First-principles data

α-cristobalite SiO2(101) with a single-silanol density of 4.9 nm⁻², reaction O-H* + GeCl4 + H2O → O-GeCl3* + HCl + H2O (first ligand exchange), in-plane supercell area of 1.63 nm² by HSE06-D3(BJ)//r2SCAN+rVV10 with a CCSD(T) cluster correction (remark: not checked against measurements) => E_ads of both molecules co-adsorbed before reaction, negative when bound -1.25 eV, overall reaction energy ΔE (isolated reactants → isolated products) -0.11 eV, reaction energy from isolated reactants to adsorbed products (before desorption) -0.67 eV, ΔE_des of both gas products 0.56 eV